crystal & functional & remark & ε(0) \\
\hline
amorphous Si0.71Al0.19La0.1O1.01N0.57 & r2SCAN & a learned potential made the glass & 8.682 \\
amorphous Al0.56Hf0.44O1.59N0.08 & r2SCAN & a learned potential made the glass & 13.076 \\
amorphous Hf55Si35Al10 oxynitride with 38% N & r2SCAN & a learned potential made the glass & 15.548 \\
amorphous ZnO–In2O3–MgO (73.6 mol% ZnO, 14.9 mol% In2O3, 11.5 mol% MgO) & r2SCAN & a learned potential made the glass & 12.681 \\
amorphous Ta2O5–SiO2–HfO2 (24.2 mol% Ta2O5, 46 mol% SiO2, 29.8 mol% HfO2) & r2SCAN & a learned potential made the glass & 10.166 \\
amorphous SiO2–Al2O3 (74.2 mol% SiO2, 25.8 mol% Al2O3) & r2SCAN & a learned potential made the glass & 4.637 \\
amorphous Ta2O5-Sc2O3 (molar ratio 90:10) & r2SCAN & a learned potential made the glass & 18.486 \\
amorphous ZrO2-doped HfO2 (17 mol% ZrO2) & r2SCAN & a learned potential made the glass & 19.467 \\
amorphous N19Si81 (ρ = 2.563 g/cm³) & r2SCAN & a learned potential made the glass & 16.000 \\
amorphous As38Se35Ge27 & r2SCAN & a learned potential made the glass & 12.856 \\
amorphous Nb2O5–TiO2 (43.9 mol% Nb2O5, 56.1 mol% TiO2) & r2SCAN & a learned potential made the glass & 26.808 \\
amorphous Al2O3-TiO2-HfO2 (molar ratio 62.6:22.8:14.6) & r2SCAN & a learned potential made the glass & 11.613 \\
amorphous Al2O3–Y2O3–HfO2 (36.1 mol% Al2O3, 31.9 mol% Y2O3, 31.9 mol% HfO2) & r2SCAN & a learned potential made the glass & 13.887 \\
amorphous Ta2O5–Y2O3–TiO2 (61 mol% Ta2O5, 29.5 mol% Y2O3, 9.5 mol% TiO2) & r2SCAN & a learned potential made the glass & 17.268 \\
amorphous HfO2–Sc2O3–La2O3 (77.3 mol% HfO2, 19.6 mol% Sc2O3, 3.1 mol% La2O3) & r2SCAN & a learned potential made the glass & 20.102 \\
amorphous TiO2–Ta2O5–TeO2 (77.4 mol% TiO2, 7.5 mol% Ta2O5, 15.1 mol% TeO2) & r2SCAN & a learned potential made the glass & 28.256 \\